At the r2SCAN on HSE06 geometries level, a lithium–tungsten defect pair (Li_Zn–W_In) in ZnGaInO4 [P2/m, No. 10] (Ga and Zn ordered in rows, charge 0, spin 1, on the In site with 6 O at a mean 2.19 Å, about C1 symmetry, nucleus: In with 6 O at 2.14 to 2.24 Å, 3.35 Å from the atom with the most spin) (remark: sensitive to the k-mesh; the isotropic part lacks core polarization) shows an indium-115 isotropic HFC constant of 307 MHz and an axial component of the ¹¹⁵In hyperfine tensor, (A∥ − a_iso)/2 of 2.38 MHz.
At the HSE06 on r2SCAN geometries level, an O atom (bonded to 2 Ga and 1 Zn at 1.80 to 1.96 Å) in amorphous In-Ga-Zn-O (In:Ga:Zn = 2:3:1) (no defects, quench #7) (remark: such values missed their lab check; a learned potential made the glass) shows a ¹⁷O quadrupole coupling constant (C_Q) of 5.14 MHz.